Calculated properties

Task: estimate the HSE06 hybrid DFT result for an Al-on-Si substitution complexed with an Al-on-Si substitution in zircon-type O4SiZr.
Answer: E_b (E_F = E_v + E_g/2, energy cost of separating the pair) -0.23 eV, E_b (Fermi level at the host's own trapped electron's level, energy cost of separating the pair) -0.23 eV and E_b (neutral defects, energy cost of separating the pair) 0.88 eV

Q: What does HSE06 hybrid DFT give for F on N's site next to Sc on Ga's site in wurtzite GaN [P63mc]?
A: The E_b (p-type limit, E_F = E_v, energy cost of separating the pair) is 0.32 eV, the E_b (E_F = E_v + E_g/2, energy cost of separating the pair) is 0.32 eV, the E_b (n-type limit, E_F = E_c, energy cost of separating the pair) is 0.53 eV and the E_b (neutral defects, energy cost of separating the pair) is 0.53 eV.